Simulation summary

Compound & Space group & Theory & Theoretical band-gap energy [eV] \\
\hline
Ga2PBi & I-42d & HSE06 & 0.5 \\